First-principles data

Cd3VCl8 [R-3m] / r2SCAN+U+rVV10 / distance to the next valence band of its spin 0.02 eV
TaMoFe intermetallic [P4/nmm, no. 129] / DFT (r2SCAN) / electrons per atom (filled shells, Ta 5d) 4.0 / band centre from the Fermi level (filled shells, Ta 5d) -2.52 eV / electrons per atom (filled shells, Mo 4d) 5.2 / band centre from the Fermi level (filled shells, Mo 4d) -2.54 eV / electrons per atom (filled shells, Fe 3d) 6.7 / band centre from the Fermi level (filled shells, Fe 3d) -2.35 eV